Computed values

Compound; Case; Method; Remark; Electrostatic potential jump at a sheet electron density of 3×10¹³ cm⁻² [mV]
a parallel bilayer of MoSe2 on WSe2 in AbA CaC stacking; sites lettered from the bottom, anions in capitals, strained to a common lattice, doped by two symmetric gates, carriers at 300 K, atoms held fixed, steps are vacuum above minus below, each extrapolated to the plane midway between the outermost atoms; rev-vdW-DF2 with spin-orbit coupling; the same calculation in r2SCAN+rVV10 missed its lab check; -74.1
AbA BcB stacking state of parallel-aligned bilayer H-MoTe2; sites labeled bottom to top, uppercase for anions, carriers induced equally by top and bottom gates, Fermi-Dirac occupations at 300 K, frozen geometry, potential in the vacuum above minus that below, each extrapolated to midway between the highest and lowest atoms; DFT (LDA); the same calculation in r2SCAN+rVV10 missed its lab check; -40.0